{"formula": "Ti2GaN", "sg": "P63/mmc", "case": "Bi substituting for Ti, 1 in 16", "xc": "DFT-r2SCAN", "average DOS within approximately ±0.4 eV of the Fermi level [states/eV per atom]": 0.455}
{"formula": "Mg9Si5", "sg": "P63/m", "case": "Zn substituting for Mg (4-fold site), 1 in 18", "xc": "DFT-PBEsol", "ΔE_sub [eV]": 0.28}